DFT results

We ran r²SCAN on the coincidence interface of Al-terminated θ-CuAl2(001) with Ta-terminated WC-type TaN(0001) (matched at 3:15 surface cells, rotated by 15°, TaN strained by 0.1% and -3.7%) (remark: an idealized interface; the partner is strained, as a thick film wouldn't be; a lower structure may exist) and found that its nearest-neighbour Al–N distance across the interface is 3.65 Å, its nearest-neighbour Al–Ta distance across the interface is 2.73 Å and its nearest-neighbour Cu–Ta distance across the interface is 4.00 Å.